r²SCAN with HSE06 band edges run on InAl7N8 (Cm), Bi on Al's site, an ordered alloy, on the 2a site with 4 N neighbours at a mean 1.91 Å (remark: such peaks were too low in GaN) finished: vertical emission energy for radiative electron capture by the +1 state = 1.64 eV